{"compound": "theta-Al2O3", "space_group": "C2/m, monoclinic", "method": "GW (G0W0 from PBE)", "calculated lowest direct band-gap energy E_dir [eV]": 7.593, "measured": "Al2O3 (α (sapphire), R-3c): band gap = 8.8 eV"}
{"compound": "WP2", "space_group": "C2/m", "system": "-1.6% uniaxial strain along [010]", "method": "DFT (PBEsol)", "longest P bond length in the first coordination shell [angstrom]": 2.788, "mean lateral strain ε_lat [%]": 0.308}
{"compound": "hexagonal N3NbTaV", "space_group": "P-6, hexagonal", "system": "+1% biaxial strain parallel to (11-20)", "method": "DFT (PBEsol)", "remark": "doubtful", "DOS near E_F (about ±0.2 eV) [states/eV per atom]": 0.196}
{"compound": "tetragonal AlLa2O6Ru", "space_group": "I4/m, tetragonal", "method": "DFT (PBE)", "lowest optical phonon frequency at Γ (imaginary shown as negative) [cm-1]": -105.3}
{"compound": "monoclinic Bi2Sc2Se3Te3", "space_group": "Cm, monoclinic", "method": "PBE+D3(BJ)", "calculated density [g/cc]": 6.563, "average nearest-neighbor distance ⟨d_NN⟩ [angstrom]": 2.801, "lattice constant a [angstrom]": 14.29, "cell parameter along the b axis [angstrom]": 3.892, "c lattice constant [angstrom]": 10.27, "lattice angle β of the conventional cell [deg]": 92.33}
{"compound": "trigonal MoW2", "space_group": "P-3m1, trigonal", "method": "PET-MAD-S 1.6 (machine-learned potential)", "volume per atom [Å^3/atom]": 15.9}
{"compound": "KNi2Se2", "space_group": "I4/mmm", "system": "+0.8% biaxial strain in the (001) plane", "method": "DFT (PBE)", "DOS near E_F (about ±0.2 eV) [states/eV per atom]": 1.200, "energy difference ΔE with respect to the unstrained lattice [meV/atom]": 0.489, "average of the two in-plane principal stresses (tension taken as positive) [GPa]": 0.441}
{"compound": "Sn5Si7", "space_group": "P3m1", "method": "r2SCAN meta-GGA", "remark": "doubtful: it includes the strain energy of another functional's geometry", "enthalpy of formation [eV/atom]": 0.18}
{"compound": "monoclinic C3Si5", "space_group": "Pm, monoclinic", "method": "r2SCAN meta-GGA", "volume per atom [Å^3/atom]": 11.7}
{"compound": "monoclinic ordered Ge0.5Sn2.5N4", "space_group": "Pm, monoclinic", "method": "rev-vdW-DF2", "electron band mass [m_0]": 0.13}
{"compound": "tetragonal Ag2Al3Cu2", "space_group": "I4mm, tetragonal", "system": "+0.5% biaxial strain parallel to (001)", "method": "r2SCAN meta-GGA", "volume per atom [Å^3/atom]": 14.6}
{"compound": "monoclinic Mg3SeTe2", "space_group": "C2/m, monoclinic", "method": "PET-MAD-S 1.6 (machine-learned potential)", "bulk modulus B [GPa]": 50}
{"compound": "tetragonal C2Ca3Sn2Zr3", "space_group": "P-4m2, tetragonal", "system": "-1% biaxial strain parallel to (100)", "method": "SCAN", "DOS near E_F (about ±0.2 eV) [states/eV per atom]": 0.473}
{"compound": "monoclinic MoS3Ti", "space_group": "P21/m, monoclinic", "system": "-2.25% (001) biaxial strain, out-of-plane dimension fixed", "method": "GFN1-xTB (tight binding)", "remark": "doubtful: it relaxed to a cell whose proportions differ from the given one's by over 8%", "DOS near E_F (about ±0.2 eV) [states/eV per atom]": 2.025, "energy difference ΔE with respect to the unstrained lattice [meV/atom]": 6.899, "average of the two in-plane principal stresses (tension taken as positive) [GPa]": -3.029}
{"compound": "orthorhombic Ba2O6TiZr", "space_group": "Pmm2, orthorhombic", "system": "+0.5% biaxial strain parallel to (010)", "method": "DFT (PBE)", "lattice constant a [angstrom]": 4.160, "cell parameter along the b axis [angstrom]": 8.153, "c lattice constant [angstrom]": 4.236, "calculated density [g/cc]": 5.892, "average nearest-neighbor distance ⟨d_NN⟩ [angstrom]": 2.154, "minimum distance from Ti to its nearest neighbors [angstrom]": 1.814}
{"compound": "trigonal B2N3Sc", "space_group": "P3m1, trigonal", "method": "GW (G0W0 from PBE)", "calculated lowest direct band-gap energy E_dir [eV]": 2.342}
{"compound": "orthorhombic BeCdF4", "space_group": "Cmmm, orthorhombic", "method": "HSE06@PBE", "calculated E_g [eV]": 5.97}
{"compound": "NiAs-type SV", "space_group": "P63/mmc, hexagonal", "method": "DFT (PBEsol)", "calculated density [g/cc]": 5.403, "average nearest-neighbor distance ⟨d_NN⟩ [angstrom]": 2.353, "lattice constant a [angstrom]": 3.119, "c lattice constant [angstrom]": 6.054, "average V-site bond length (6 nearest neighbors) [angstrom]": 2.353, "measured": "density = 4.89 g/cm³ (hexagonal, theoretical density), a = 3.36, c = 5.81 Å (NiAs type (B8))"}
{"compound": "InS", "system": "two-dimensional structure", "method": "SCAN", "calculated E_g [eV]": 1.96}
{"compound": "rhombohedral BrFe2P", "space_group": "R3m, rhombohedral", "method": "SevenNet-l3i5 (machine-learned potential)", "bulk modulus B [GPa]": 62}
{"compound": "In5AlP6", "space_group": "P-4m2", "system": "+2.4% uniaxial strain along [001]", "method": "HSE06@PBE", "calculated E_g [eV]": 1.32}
{"compound": "orthorhombic AsIn5NP3", "space_group": "Imm2, orthorhombic", "method": "AM05", "calculated E_g [eV]": 0.00}
{"compound": "CsCl-type BrCs", "space_group": "Pm-3m, cubic", "system": "using the CsCl cell parameters", "method": "HSE06 hybrid DFT", "calculated lowest direct band-gap energy E_dir [eV]": 5.961, "measured": "unstrained BrCs (Pm-3m): band gap = 7.3 eV"}
{"compound": "Lu2IrCoC2", "space_group": "Pmmm", "method": "DFT (PBE)", "volume per atom [Å^3/atom]": 15.0}